Computed values

Ti(NH2)Cl2*-to-Ti(HCl)(NH)Cl* step over the N/Ti-terminated TiN(100) facet by harmonic transition-state theory on rev-vdW-DF2 (remark: this method missed its lab check on barriers) => decadic logarithm of the forward rate coefficient in s⁻¹ at 200 °C -12.2, decadic logarithm of the forward rate coefficient in s⁻¹ at 300 °C -7.6, decadic logarithm of the forward rate coefficient in s⁻¹ at 400 °C -4.3, log10(k_rev/s⁻¹) at 300 °C 12.1
a 4-atom Mn cluster on bare monoclinic HfO2(-111), lowest form found, unreacted with the surface by DFT (PBEsol) (remark: the same calculation in r2SCAN+rVV10 missed its lab check; rests on an intact structure that is metastable against reacting with the surface; the program warned about an electronic state; its magnetic state differs between methods) => energy released per atom when isolated adatoms aggregate into the cluster (positive if exothermic) 0.88 eV, single-atom removal energy, referenced to an isolated adatom on the surface 1.55 eV
solid Ta(C5Me5)(CH2tBu)2(NtBu) (CH2tBu has SMILES CC(C)(C)[CH2-]), molecular crystal, space group P21/c, 4 formula units per primitive cell by rev-vdW-DF2 (remark: this method missed its lab check on differences between like compounds; this functional's sublimation energies depend on the pseudopotentials) => static sublimation energy without vibrational contributions 139.3 kJ/mol, ΔH_subl at 298 K (est., static energy less 2RT) 134.4 kJ/mol, negative of the intermolecular contribution to the lattice energy (−U_inter) 142.6 kJ/mol, monomer relaxation energy E(optimized) − E(crystal geometry) -3.3 kJ/mol
added Mo atom in a-Pd80Si20, relaxed from the largest voids, mean over sites by RPBE on r2SCAN geometries (remark: not checked against measurements; a learned potential made the glass; the electronic state varies in some hops) => solution energy at the saddle point of the lowest-barrier hop, relative to bulk Mo 2.23 eV